We ran r²SCAN+rVV10 on a shorted capacitor of polar (Pca21) Hf0.5Zr0.5O2 (001) between N-ended TiN(111) electrodes (8 cation planes thick, ordered alloy, rock-salt TiN strained to fit the film, abrupt single-domain model, polarization counted from cubic fluorite, with 1/2 H added for each outermost cation at its top interface, polarized away from the top interface, at the interface that the polarization points toward) (remark: not checked against measurements; an electrode reconstructed; the film reconstructed here) and found that its interface distance d from the film's terminal cations to the electrode's first atomic layer is 2.09 Å, its electrode rumpling (first atomic layer) is 0.14 Å, its areal charge density σ of the nearer electrode half from Bader analysis is -3.74 e/nm², its avg. Bader charge, outermost film O is -1.26 e and its largest outward offset of the film's O from its terminal cation layer is 0.46 Å.